SrZn2Ge2 [#164] (on the lattice of SrSn2Ge2) was studied in r2SCAN, where its mean nearest-neighbour distance equals 2.783 Å and its mean Zn-site bond distance (CN = 4) equals 2.756 Å.

Within r2SCAN, Hf2Ta3Pt [#166] (on the lattice of Hf2V3Pt) is found to have a mean nearest-neighbour distance of 2.701 Å and a mean Ta-site bond distance (CN = 6) of 2.570 Å.

ScSbS2 [P1] (on the lattice of ScBiS2) was studied in PBEsol, where its mean nearest-neighbour distance equals 2.526 Å and its mean Sb-site bond distance (CN = 4) equals 2.826 Å.

Within r2SCAN, WCo3Al2 [#123] (+1.5% biaxial strain in the (001) plane, other dimensions held) is found to have a mean nearest-neighbour distance of 2.482 Å, a shortest Co–X distance (X in the first shell) of 2.449 Å and a distance from Co to its farthest first-shell neighbor of 2.930 Å.

Within HSE06, ZnSeF [#5] (+2.4% biaxial strain in the (001) plane, other dimensions held) is found to have a mean nearest-neighbour distance of 2.086 Å, a shortest F–X distance (X in the first shell) of 1.930 Å and a distance from F to its farthest first-shell neighbor of 1.947 Å.

Within HSE06, BeO [#136] (+2% uniaxial strain along [110], other dimensions held) is found to have a mean nearest-neighbour distance of 1.620 Å, a shortest Be–X distance (X in the first shell) of 1.615 Å and a distance from Be to its farthest first-shell neighbor of 1.678 Å.

Within r2SCAN, InAl5P3Bi3 [#156] (on the lattice of InAl5P3Sb3) is found to have a mean nearest-neighbour distance of 2.477 Å and a mean Bi-site bond distance (CN = 4) of 2.673 Å.

Within r2SCAN, AlSe [Fm-3m] (on the lattice of InSe) is found to have a mean nearest-neighbour distance of 2.931 Å and a mean Al-site bond distance (CN = 6) of 2.931 Å.